## La3Zn3Ge2SbO14 in P3
r2SCAN results
calculated band gap E_g: 3.58 eV

## MgCd2ZnTe4 (magnesium cadmium zinc telluride) in I-42m
r2SCAN with the gap of HSE06, with independent particles results
k (film, λ = 248 nm): 1.94
n_film(248 nm): 3.18

## BaSrMo2O6 (barium strontium molybdenum oxide) in P4/mmm, (100)-oriented surface
r2SCAN results
surface energy per unit area: 1.27 J/m2

## ThTaN3 (thorium tantalum nitride) in Pnma
r2SCAN results
E_f: -1.71 eV atom⁻¹

## Pd2NbAl intermetallic in P4/mmm
r2SCAN results
total magnetic moment per atom: 0.00 Bohr magnetons per atom

## As16S17 in P2, (011)-oriented surface
r2SCAN+rVV10 results
surface energy per unit area: 0.17 J/m2

## AgMn3Cl8 (silver manganese chloride) in C2/m
Boltzmann equation in r2SCAN+rVV10 results
average frequency-normalised phonon broadening at 300 K from r2SCAN including dispersion interactions: 11.5 %

## Sc2Mg2Hf intermetallic in I4/mmm
r2SCAN results
average volume per atom: 23.2 Å3/atom

## MgHgSe2 (magnesium mercury selenide) in P-4m2
r2SCAN+rVV10 results
volumetric mass density: 5.79 g/cm^3
decomposition energy (negative if stable): 37 meV atom⁻¹
cohesive energy per atom: 2.82 eV atom⁻¹

## Er5As4Se in Immm
r2SCAN results
remark: 4f moments left out
total magnetic moment per atom: 0.00 Bohr magnetons per atom

## CuMnCl3 (copper manganese chloride) in R-3
r2SCAN+U+rVV10 results
relative weight of four-phonon processes in the scattering of heat-conducting phonons at 300 K (r2SCAN+U Boltzmann transport): 13.0 %
r2SCAN+U BTE phonon MFP at 50% thermal conductivity accumulation at 300 K: 29.3 nm

## Si2BP in I-42d
Boltzmann equation in r2SCAN results
fraction of the phonon thermal conductivity carried by interband tunneling at 300 K (r2SCAN BTE): 0.28 %
highest-to-lowest directional ratio of lattice thermal conductivity κ_l at 300 K obtained by solving the BTE with r2SCAN force constants: 1.02
lowest directional κ_L at 300 K (r2SCAN, phonon BTE): 161.36 W/m·K
mean ratio of phonon line width to phonon frequency at 300 K (DFT-BTE, r2SCAN): 0.19 %
direction-averaged lattice contribution to the thermal conductivity at 300 K from Boltzmann transport theory at the r2SCAN level: 162.56 W/m·K
r2SCAN orientationally averaged lattice thermal conductivity κ_lat for 20 nm grains at 300 K: 15.5 W/m·K

## Rb3Au3As2 (rubidium gold arsenide) in R-3m
full matrix elements in PBEsol, on HSE06's bands results
μ_h from full matrix elements: 8 cm²/(V s)

## ScCoGa5 intermetallic in P4/mmm
r2SCAN results
width of the hyperbolic energy window: 0.00 eV
CIELAB chroma: 5
lightness L*: 78.2
CIELAB red–green component: -1
CIELAB b*: -5
minimum plasma frequency over polarization directions: 3.70 eV

## C40 HfSn2, (11-20)-oriented surface
r2SCAN results
workfunction: 4.06 eV

## magnesium indium telluride in I-4, temperature: 500, grain: 20
r2SCAN results
lattice thermal conductivity along the c axis at 500 K (BTE, r2SCAN): 2.05 W/m·K

## GaCl2 in Pnna
r2SCANh results
total magnetic moment per atom: 0.00 Bohr magnetons per atom

## Cs2Mo3O10 (cesium molybdenum oxide) in C2/c
r2SCANh results
remark: without LO-TO splitting
highest Γ-point phonon frequency: 1006 cm^-1

## BaAl2Se2S2 in Cccm
HSE06 results
calculated smallest direct band-gap energy E_g,dir: 4.33 eV

## Ba2AlV2F11 (barium aluminum vanadium fluoride) in P3_2
Boltzmann equation in r2SCAN+U results
wave-like tunneling fraction of the lattice thermal conductivity at 300 K from the Boltzmann transport equation with r2SCAN+U: 64.23 %
mean relative phonon linewidth at 300 K (r2SCAN+U): 5.2 %

## Zn2SnO4 in Pnma, (210) surface
r2SCAN results
surface energy per unit area: 0.67 J/m2

## Al2Te2Se in Cc, temperature: 300
Boltzmann equation in r2SCAN+rVV10 results
direction-averaged lattice contribution to the thermal conductivity at 300 K from Boltzmann transport theory at the r2SCAN level: 4.17 W/m·K
lowest directional κ_L at 300 K (r2SCAN, phonon BTE): 3.72 W/m·K
highest-to-lowest directional ratio of lattice thermal conductivity κ_l at 300 K obtained by solving the BTE with r2SCAN force constants: 1.35
mean ratio of phonon line width to phonon frequency at 300 K (DFT-BTE, r2SCAN): 0.94 %
fraction of the phonon thermal conductivity carried by interband tunneling at 300 K (r2SCAN BTE): 1.56 %

## Ca6Pd2Ag intermetallic in P-31m
r2SCAN results
average volume per atom: 33.3 Å3/atom

## BeCN2 in I-4m2
r2SCAN results
E_f: -0.54 eV atom⁻¹